Calculated properties

crystal; symmetry; case; method; remark; result
As4SeTe3Ti2Zr2; C2; -; r²SCAN; -; "density 6.798 g/cm³; mean distance to the nearest neighbour 2.730 Å; lattice constant a 6.446 Å; lattice constant b 13.10 Å; lattice constant c 6.448 Å; β of the conventional cell 111.1 °"
Hf5N4O6Zr; Cm; neutral Hf vacancy (V_Hf) (site 4 of 5), 32 atoms/cell; optB86b-vdW; doubtful: differences from other cells or methods may come from unequal k-meshes, smearings or other settings; largest spin moment on one atom 0.779 μB
Ge5Si7; Pm; neutral Si vacancy (V_Si) (site 6 of 7), supercell size: 24 atoms, chemical potential limit: Si-rich; HSE; doubtful: it includes the strain energy of another functional's geometry; defect formation energy 3.26 eV
MoNi5Pt6; Immm; -; r²SCAN; -; net moment 0.34 μB per atom